Computed values

compound  system  theory  remark  result
Ru(0001) with adsorbed WCl5 and no other surface species or termination layer  coverage 0.99 per nm², intact  vdW-DF2  the same calculation in r2SCAN+rVV10 missed its lab check; at best metastable, as a reacted form is lower in r2SCAN+rVV10  adsorption energy E_ads (negative = exothermic) -3.16 eV
atomic O adsorbed on bare Re(0001)  coverage 0.95 per nm²  rev-vdW-DF2  the same calculation in r2SCAN+rVV10 missed its lab check  adsorption energy E_ads (negative = exothermic) -6.86 eV; adsorption energy E_ads, with ½ E(O2) as the adsorbate reference -3.77 eV
Rh(111) with adsorbed MoOCl4 and no other surface species or termination layer  coverage 1.01 per nm², intact  r2SCAN+rVV10  this method missed its lab check; at best metastable, as a reacted form is lower in r2SCAN+rVV10  adsorption energy E_ads (negative = exothermic) -3.78 eV
WF6 on a-SiO2 with 2.1 Me3SiO and 2.1 OH per nm²  coverage 0.69 per nm², intact  RPBE-D3//r2SCAN+rVV10  not checked against measurements; distant slab atoms move, so it may depend on the cell's size; one small patch, and a learned potential made the glass; the surface is metastable, as it has a lower form  adsorption energy E_ads (negative = exothermic) 0.06 eV
HfCl4 adsorbed on AlN(10-10), with one F on each top Al and one H on each top N  coverage 1.08 per nm², intact  rev-vdW-DF2//r2SCAN+rVV10  not checked against measurements  adsorption energy E_ads (negative = exothermic) -1.07 eV
Pt(MeCp)Me3 adsorbed on bare amorphous InGaZnO4  coverage 0.86 per nm², intact  RPBE-D3//r2SCAN+rVV10  not checked against measurements; one small patch, and a learned potential made the glass  adsorption energy E_ads (negative = exothermic) -1.29 eV
SiMe3(OMe) adsorbed on Ir(111), with a quarter layer of O in fcc hollows (2×2)  coverage 0.98 per nm², intact  rev-vdW-DF2  not checked against measurements; a bond of the surface opens  adsorption energy E_ads (negative = exothermic) -0.66 eV
SiH4 on clean anatase TiO2(101)  coverage 0.86 per nm², intact  r2SCAN+rVV10  not checked against measurements  adsorption energy E_ads (negative = exothermic) -0.34 eV
Al(CH3)3 on CH3-covered, Al-terminated RuAl(100) (CH3 coverage 6.5 nm⁻²)  1.07 nm² cell  optB88-vdW//rev-vdW-DF2  the same calculation in rev-vdW-DF2 missed its lab check on clean surfaces  E_ads (negative if bound) -0.59 eV
Cu(111) with adsorbed SiCl4 and no other surface species or termination layer  coverage 1.14 per nm², intact  r2SCAN+rVV10  this method missed its lab check; at best metastable, as a reacted form is lower in r2SCAN+rVV10  adsorption energy E_ads (negative = exothermic) -0.51 eV
Al(acac)Cl2 adsorbed on Al/Sc-terminated Al3Sc(111)  acac: acetylacetonate  rev-vdW-DF2  this method missed its lab check  E_ads (negative if bound) -1.88 eV; E_form (ref. Al(s), CH4(g), H2O(g), HCl(g), H2(g)) -0.79 eV
ZrCl4 adsorbed on Si0.5Ge0.5(100) with OH on the Si and H on the Ge of each dimer, on alternate sides of the row  coverage 0.82 per nm², intact  r2SCAN+rVV10  not checked against measurements; one random arrangement of the alloy  adsorption energy E_ads (negative = exothermic) -1.21 eV